ZnSiO₂(OH)₂ (space group P2/c) by r²SCAN+D4 => magnetic moment 0.00 μB per atom
LiVO₃ (lithium metavanadate) (space group P2₁/c) by r²SCAN+U => magnetic moment 0.00 μB per atom
PaB₂C (space group Pmma) by r2SCAN => density 9.74 g/cm³, energy above competing phases 29 meV/atom, cohesive energy 7.19 eV/atom, states at Fermi level 0.46 per eV per atom
Y₅Ni₂Bi (space group I4/mcm) by r2SCAN => formation energy -0.48 eV per atom
V2S3 (space group P21/m), (10-1) surface by RPBE => adsorption energy of H by RPBE 0.65 eV
TaNb₂Au₂C₂ (0001) surface (space group R3̄m) by r2SCAN => adsorption energy of whole H2O in r2SCAN -0.28 eV
YZrRh₂ (331) surface (space group Fm3̄m) by r2SCAN => surface energy 1.40 J/m²
Sr₂InSb₂F (space group P4₂/mcm) by r²SCAN+rVV10 => magnetic moment 0.00 μB per atom
Sm₆Ge₃Se₁₄ (space group P3) by r²SCAN+rVV10 => density 6.46 g/cm³, energy above competing phases -2 meV/atom
RbTa₈B₂Te₈ (space group P4/m) by r2SCAN => magnetic moment 0.00 μB per atom
V₃Ga₂C₂ (0001) surface (space group P6₃/mmc), sites: 2 by RPA, on RPBE's structures => adsorption energy of CO in the RPA -0.14 eV
Fe2Co3Pd5 (space group P4/mmm), (105) surface by r2SCAN => surface energy 1.97 J/m²
U₃Zr₄P₈ (space group R3̄m) by r2SCAN => shear modulus 64 GPa, Young's modulus 157 GPa
SrCe₂O₄ (space group Cc) by r2SCAN => shear modulus 33 GPa, Young's modulus 89 GPa
Ti₄Ta₂Sn₃C₄ (0001) surface (space group P6₃/mmc) by r2SCAN => adsorption energy of CO by r2SCAN -0.04 eV
Na₈Th₃ZrTe₁₂ (001) surface (space group C2) by r2SCAN => surface energy 0.33 J/m²